Crystal, Case, Theory, Remark, Result
Al0.25Ga0.75N coherently grown on (0001)-oriented GaN, Ga atom (bonded to 3 N at 1.86 to 1.87 Å; 2.4 Å from the defect's centre; 6.0 Å into the Al0.25Ga0.75N from the interface at the N face (000-1) of GaN) at an N vacancy (charge +3; 6.1 Å into the Al0.25Ga0.75N from the interface at the Ga face (0001) of GaN) in a stack, HSE06 ΔSCF, atoms' shifts narrowly missed their lab check; one small model of the interface; the alloy is an ordered stand-in; includes this model's interface dipole, core-level Ga 2p binding-energy shift (relative to the mean line inside the GaN without the defect) 2.03 eV
dissociation of adsorbed CH3C(C)NC(CH2)NC(CH2)CH2 into adsorbed CH3C(C)NCCH2 and CH2C(CH2)N on Al/Cu-terminated η2-CuAl(001) (axis setting b < c < a), -, harmonic transition-state theory on optB88-vdW//rev-vdW-DF2, the same calculation in rev-vdW-DF2 missed its lab check on barriers, "log10 of the forward rate constant in s⁻¹ (200 °C) 2.3; log10 of the forward rate constant in s⁻¹ (300 °C) 4.4; log10 of the forward rate constant in s⁻¹ (400 °C) 5.8; log10 of the backward rate constant in s⁻¹ (300 °C, per site at unit coverages) -2.5"